Hf1 S6 Zr2 (R-3, no. 148)
functional: LDA
remark: doubtful: it includes the strain energy of another functional's geometry
enthalpy of formation: -1.68 eV atom⁻¹

As1 F2 O2 Sb1 (P1, no. 1)
functional: WC
remark: doubtful: it includes the strain energy of another functional's geometry
mixing energy relative to AsOF and SbOF in the P21 structure: 14.69 meV per atom

Ge2 Ni6 Si1 (P-62m, no. 189), -2% (0001) biaxial strain
functional: HSE06
theoretical VBM–CBM gap: 0.00 eV

Ba1 Cu2 Hf1 Se4 (I222, no. 23)
functional: PET-OMAD-S (machine-learned potential)
volume per atom: 25.5 Å^3/atom

Ru1 Ta1 Ti2 (P4/mmm, no. 123)
functional: PET-OMat-S (machine-learned potential)
incompressibility: 170 GPa

Al4 Co1 Sc3 (Im-3m, no. 229)
functional: PBEsol
volume per atom: 17.2 Å^3/atom

MgRhPdZn (F-43m)
functional: HSE06
near-Fermi-level density of states (DOS, window half-width ≈ 0.2 eV): 0.199 states/eV per atom
⟨v_F⟩: 9.157 10⁵ m/s

ordered Hg0.5Zn0.5Se (Cm, no. 8), pressure: 1 GPa
functional: PBEsol
lowest optical phonon frequency at Γ (imaginary shown as negative): 20.18 cm⁻¹